* LiCo4PBi2 [P4/mmm]: PET-OMat-S (machine-learned potential) ΔH_f -0.06 eV atom⁻¹
* monoclinic TaMo3S5Se3 [Pm], +0.75% strain applied along the [001] axis: PBE+rVV10L density of states within about 0.4 eV of the Fermi energy 0.234 states/eV per atom
* cubic zinc telluride [F-43m], at 2 GPa: GGA-PBE unit-cell parameter a 6.095 Å, crystallographic density D_x 5.660 g cm⁻³, average nearest-neighbour interatomic distance 2.639 Å, shortest bond length from Zn to its first coordination sphere 2.639 Å, longest center-to-vertex distance in the Zn coordination polyhedron 2.639 Å, change in cell volume -4.072 %; vs experiment: ZnTe (F-43m) at ambient pressure: a = 6.101 Å; ZnTe (cubic, F-43m) at ambient pressure: density 5.636 g/cm³ (single crystal, 298 K)
* hexagonal MnPtGe [P6_3/mmc], AFM stacking of FM (0001) layers: GGA-PBE calculated electronic band gap 0.00 eV